cubic PtAl2 (space group #225), S at a vacancy trap on the Al sublattice, S adjacent to 4 Pt and 6 Al; r²SCAN (remark: rough, from a coarse k-mesh); relaxation volume ΔV_rel 0.8 Å³
gaseous IrH3, name: iridium trihydride; binary-encounter-Bethe (BEB) theory on G0W0 levels//ωB97X-D3(BJ) (remark: not checked against measurements); maximum total EI cross section 9.22 Å²; electron ionization (EI) cross-section peak energy 66 eV